Within r²SCAN+rVV10, the scheelite-type zirconium germanate (112)/cubic cadmium telluride (110) interface is found to have a work per unit area to separate the interface into two free surfaces of 0.573 J/m^2, a minimum interfacial distance of 2.20 Å and an interface dipole potential step ΔV of 0.785 eV. Within r²SCAN+rVV10, Co(0001) on HfSiO4(100) (zircon structure) (remark: this method failed a lab check: a work of adhesion's change between two substrates) is found to have a reversible work per unit area to separate the interface into two free surfaces of 1.01 J/m^2, a metal–substrate work of adhesion Wa (not exceeding 2σ_metal) of 1.01 J/m^2 and a wetting angle θ of 127 deg. the monoclinic hafnium triselenide (001)/trigonal silicon nitride (10-10) interface was studied in r²SCAN+rVV10, where its work per unit area to separate the interface into two free surfaces equals 0.695 J/m^2, its minimum interfacial distance equals 2.34 Å and its interface dipole potential step ΔV equals -0.389 eV. the rhombohedral SrZrN2(10-14)/cubic lead telluride (110) interface was studied in r²SCAN+rVV10, where its work per unit area to separate the interface into two free surfaces equals 0.666 J/m^2, its minimum interfacial distance equals 2.29 Å and its interface dipole potential step ΔV equals -1.54 eV. P42/mnm MgF2(110) on F-43m GaN(110) was studied in r²SCAN+rVV10, where its work per unit area to separate the interface into two free surfaces equals 0.572 J/m^2, its minimum interfacial distance equals 1.97 Å and its interface dipole potential step ΔV equals 0.704 eV. P213 RuGe(100) on Pnma CaH2(100) was studied in r²SCAN+rVV10, where its work per unit area to separate the interface into two free surfaces equals 2.10 J/m^2, its minimum interfacial distance equals 1.64 Å and its interface dipole potential step ΔV equals 0.999 eV. the fcc copper(100)/cubic trimolybdenum silicide (100) interface was studied in r²SCAN+rVV10, where its work per unit area to separate the interface into two free surfaces equals 3.86 J/m^2, its minimum interfacial distance equals 2.43 Å and its ΔΦ (Cu relative to Mo3Si) equals -0.0346 eV. the tetragonal lead titanate (100)/cubic silicon(110) interface was studied in r²SCAN+rVV10, where its work per unit area to separate the interface into two free surfaces equals 1.43 J/m^2, its minimum interfacial distance equals 1.64 Å and its interface dipole potential step ΔV equals -1.18 eV. the tetragonal Nb4N5(100)/bcc tungsten(110) interface, lattice match 4 was studied in r²SCAN+rVV10, where its work per unit area to separate the interface into two free surfaces equals 3.19 J/m^2, its minimum interfacial distance equals 2.00 Å and its ΔΦ (Nb4N5 relative to W) equals -0.449 eV. the zinc-blende aluminum antimonide (110)/tetragonal Ga2AsP(112) [zincblende (110)] interface was studied in r²SCAN+rVV10, where its work per unit area to separate the interface into two free surfaces equals 0.853 J/m^2, its minimum interfacial distance equals 2.41 Å and its interface dipole potential step ΔV equals -0.0614 eV. Within r²SCAN+rVV10, Pm-3m FeCo(110) on Fm-3m ScSb(100) is found to have a work per unit area to separate the interface into two free surfaces of 2.41 J/m^2, a minimum interfacial distance of 2.57 Å and a ΔΦ (FeCo relative to ScSb) of 0.663 eV. Within r²SCAN+rVV10, P63/mmc Ti2AlC(0001) on Pm-3m SrZrO3(110) (remark: this method failed a lab check: work of separation) is found to have a work per unit area to separate the interface into two free surfaces of 2.60 J/m^2.